## (-111)-oriented monoclinic HfO2 after surface hydroxylation (2.3 × 10¹⁴ terminal and 2.3 × 10¹⁴ bridging OH groups/cm²), C atom (bonded to 3 H and C; one of 3 alike) of intact adsorbed NEt3, adsorption density 0.76 nm⁻²
r²SCAN+rVV10 results
bond length C-H: 1.09 Å
bond length C-C: 1.52 Å
height above the adsorbate-free surface's top heavy atom: 3.0 Å

## Si(100)-(2×1):H with H–Si–Si–H dimers, C atom (bonded to 2 H, and to 2 Si of the surface) of intact adsorbed CH2, adsorption density 0.85 nm⁻²
r²SCAN+rVV10 results
remark: at best metastable, as a reacted form is lower; a bond of the surface opens
bond length C-H: 1.09 Å
bond length C-Si (to the surface): 1.93 Å
height above the adsorbate-free surface's top heavy atom: 0.6 Å

## α-cristobalite SiO2(101) with 4.9 single silanols per nm², C atom (bonded to 3 H and Ga; one of 3 alike) of intact adsorbed GaMe3, coverage 0.61 per nm²
r²SCAN+rVV10 results
bond length C-H: 1.09 Å
bond length C-Ga: 1.97 Å
height above the adsorbate-free surface's top heavy atom: 2.8 Å

## clean (100)-oriented TiN surface, C atom (bonded to H, 2 C and Ru; one of 4 alike) of intact adsorbed tricarbonyl(1,3-cyclohexadiene)ruthenium, adsorption density 0.86 nm⁻²
r²SCAN+rVV10 results
bond length C-H: 1.09 Å
shortest bond length C-C: 1.43 Å
longest bond length C-C: 1.51 Å
bond length C-Ru: 2.25 Å
height above the adsorbate-free surface's top heavy atom: 4.1 Å

## pristine Ru(0001), C atom (in C11H13Hf; bonded to H, 2 C and Hf; one of 8 alike) of reacted HfCp2Me2 (split into C11H13Hf (on Ru) and CH3 (on Ru)), adsorption density 0.99 nm⁻²
r²SCAN+rVV10 results
remark: other products may be lower
bond length C-H: 1.08 Å
shortest bond length C-C: 1.40 Å
longest bond length C-C: 1.42 Å
bond length C-Hf: 2.56 Å
height above the adsorbate-free surface's top heavy atom: 4.1 Å

## clean (10-10)-oriented GaN surface, C atom (in CH3; bonded to 3 H, and to Ga of the surface) of reacted SiMe3(NMe2) (split into C4H12NSi (on Ga and N) and CH3 (on Ga)), adsorption density 1.01 nm⁻²
r²SCAN+rVV10 results
remark: other products may be lower
bond length C-H: 1.09 Å
bond length C-Ga (to the surface): 1.98 Å
height above the adsorbate-free surface's top heavy atom: 2.0 Å

## gaseous trimethoxo(pentamethylcyclopentadienyl)titanium (Ti(C5Me5)(OMe)3), C atom (bonded to 3 H and O; one of 3 alike), isolated gas-phase molecule
r²SCAN+rVV10 results
bond length C-H: 1.10 Å
bond length C-O: 1.40 Å

## bare AlN(10-10), C atom (in C4H12NSi; bonded to 3 H and N; one of 2 alike) of reacted SiMe3(NMe2) (split into C4H12NSi (on Al and N) and CH3 (on Al)), coverage 1.08 per nm²
r²SCAN+rVV10 results
remark: other products may be lower
bond length C-H: 1.09 Å
bond length C-N: 1.49 Å
height above the adsorbate-free surface's top heavy atom: 2.5 Å